## reaction Rh(EtCp)(chd)* → Rh(cyclo[C(CHCH3)CHCHCHCH])(chd)* + H* on Rh(211) precovered with 7.9 O per nm², 1.78 nm² cell, chd: 1,3-cyclohexadiene
r²SCAN+rVV10//rev-vdW-DF2 results
remark: the same calculation in rev-vdW-DF2 missed its lab check on clean surfaces' barriers; the layer rearranges into a higher form than its reference, and a lower one may exist; the slab's lower magnetic state isn't used; it binds differently on the clean surface
TS energy shift, covered minus clean surface, gas-referenced: 2.42 eV

## conversion of adsorbed CH3OH to adsorbed CH3O plus adsorbed hydrogen on Ir(111) covered beforehand by 1.9 hfac per nm², 1.61 nm² cell, hfac: hexafluoroacetylacetonate
RPBE//rev-vdW-DF2 results
remark: the barrier may be too high, as the path starts above the reactants' lowest state; the clean surface's cell may differ in width
TS energy shift, covered minus clean surface, gas-referenced: 0.71 eV

## reaction MoO2(acac)2* → MoO2(acac)* + acac* on Mo(110) precovered with 24.0 B per nm², 1.75 nm² cell, acac: acetylacetonate
r²SCAN+rVV10//rev-vdW-DF2 results
remark: the same calculation in rev-vdW-DF2 missed its lab check on clean surfaces' barriers; the search may have missed a lower arrangement of the layer; the saddle is mainly another motion than the bond's breaking; it binds differently on the clean surface
TS energy shift, covered minus clean surface, gas-referenced: 4.58 eV

## reaction N2H4* → 2 NH2* on Ru(0001) precovered with 1.3 hfac per nm², 1.59 nm² cell, hfac: hexafluoroacetylacetonate
RPBE//rev-vdW-DF2 results
remark: the clean surface's cell may differ in width
TS energy shift, covered minus clean surface, gas-referenced: -0.29 eV